monoclinic HfO2 (P21/c), Al on Hf's site next to N on O's site, charge -1, spin 1/2, on the O site with 3 Hf at a mean 2.08 Å, about C1 symmetry, nucleus: O with 3 Hf at 2.03 to 2.14 Å, 2.95 Å from the atom with the most spin by PBEsol on HSE06 geometries (remark: this charge is never the stable one) → ¹⁷O isotropic hyperfine coupling constant -4.13 MHz, anisotropic ¹⁷O hyperfine coupling constant b (A∥ = a + 2b) -4.58 MHz, e²qQ/h for ¹⁷O -0.58 MHz, spin density integrated over the atom's Voronoi cell 0.030 electrons
SrPt2As2 (P2_1/c), r2SCAN structure, axes b < c < a by PBEsol + Boltzmann transport with a constant mean free path (remark: the same calculation in r2SCAN missed its lab check; so anisotropic that a polycrystal's value can lie far from the mean) → apparent carrier density 1/(e·abs(⟨RH⟩)) at 295 K 9.02 ×10²² cm⁻³, Hall mobility μH at 295 K per nanometer of mean free path 0.323 cm2/V·s
an isolated pair of neutral Mn and Cs atoms, lowest electronic state found, spin-unrestricted by scalar-relativistic r2SCAN → ⟨S²⟩ value at R = 1.3 Å 2.01, ⟨S²⟩ value at R = 1.4 Å 2.01, ⟨S²⟩ value at R = 1.5 Å 1.00, ⟨S²⟩ value at R = 1.6 Å 1.00, ⟨S²⟩ value at R = 1.8 Å 2.34, ⟨S²⟩ value at R = 2 Å 6.13
appearance of F⁺ from gaseous SiFClI2 under electron impact (co-products: SiClI2 + 2 e⁻) by ωB97M-V//ωB97X-D3(BJ) (remark: not checked against measurements) → thermochemical threshold Eth(0 K) 23.76 eV
a-In–Ga–Zn–O with cation ratio In:Ga:Zn = 4:2:3, O atom (bonded to 4 In at 2.11 to 2.29 Å), defect-free, quenched sample 5 by HSE06 on r2SCAN geometries (remark: such values missed their lab check; a learned potential made the glass) → ¹⁷O quadrupole coupling constant (C_Q) -2.29 MHz
methylated amorphous SiO2 with 2.8 Si-CH3/nm² and 1.4 OH/nm² (model of SiOCH), reaction [C4H12NSi]* + Ru(dmbd)(CO)3 → [C4H12NSi]Ru(dmbd)(CO)2* + CO (Ru(dmbd)(CO)3 = tricarbonyl(2,3-dimethylbutadiene)ruthenium) at a full inhibitor layer of bis(dimethylamino)dimethylsilane (bound by SiMe2(NMe2)2 + H* → SiC4H12N* + C2H7N; 0.7 per nm²), 1.45 nm² cell, gas at 10 Pa by transition-state theory on ωB97M-V//r2SCAN+rVV10 (remark: not checked against measurements; an unconfirmed saddle; one patch of a glass that a learned potential made; the slab may have a lower form; with estimated vibrations) → lg(r_net / s⁻¹) per site, competing pathways excluded, T = 150 °C -17.1, lg(r_net / s⁻¹) per site, competing pathways excluded, T = 250 °C -14.4, lg(r_net / s⁻¹) per site, competing pathways excluded, T = 350 °C -12.5
the gas-phase dissociation GaO(OH)⁺ → Ga(OH)⁺ + O by ωB97M-V//ωB97X-D3(BJ) (remark: not checked against measurements) → E_diss at 0 K 2.81 eV
H interstitial in amorphous In-Ga-Zn-O (In:Ga:Zn = 2:3:1), mean over samples by HSE06 hybrid DFT (remark: a learned potential made the glass; not checked against measurements; the RPA puts such levels lower in energy) → charge transition level ε(+1/-1) below the CBM using the lowest-energy site of each charge state (-1 state restricted to the hydride) -0.80 eV
clean (111) facet of Cu, reaction HfCp(NMe2)3 → C11H22HfN3* + H* (by C-H scission; HfCp(NMe2)3 = (cyclopentadienyl)tris(dimethylamido)hafnium), 0.88 nm² cell, gas at 10 Pa by transition-state theory on rev-vdW-DF2//r2SCAN+rVV10 (remark: this method missed its lab check on sticking probabilities; assumes that the H is carried off; crowded by its periodic images) → lg(r_net / s⁻¹) per site, competing pathways excluded, T = 150 °C 2.5, lg(r_net / s⁻¹) per site, competing pathways excluded, T = 250 °C 1.6, lg(r_net / s⁻¹) per site, competing pathways excluded, T = 350 °C 0.9, lg(r_net / s⁻¹) per site, competing pathways excluded, T = 450 °C 0.5
CaPd2Si2 (I4/mmm), r2SCAN structure by r2SCAN+SOC + Boltzmann transport with a constant mean free path (remark: the same calculation in r2SCAN missed its lab check) → apparent carrier density 1/(e·abs(⟨RH⟩)) at 295 K 13.4 ×10²² cm⁻³, Hall mobility μH at 295 K per nanometer of mean free path 0.415 cm2/V·s
pair of neutral Se and Bi atoms in vacuum, lowest electronic state found, head-on collision, by centre-of-mass energy by scalar-relativistic PBE0 (remark: not checked against measurements) → closest-approach distance at 300 eV 0.960 Å, closest-approach distance at 1000 eV 0.712 Å, closest-approach distance at 3000 eV 0.518 Å
substitutional Hf at the Al site 4.2 Å below the Al/Ni-terminated NiAl(110) surface by rev-vdW-DF2 → signed vertical distance of Hf above the clean slab's top atoms -4.10 Å, Hf displacement from the ideal lattice site 0.07 Å, nearest-neighbor Hf–Ni distance 2.55 Å, nearest-neighbor Hf–Al distance 2.92 Å, net charge on hafnium (Bader partitioning) 1.30 e, maximum atomic displacement d_max in the host 0.14 Å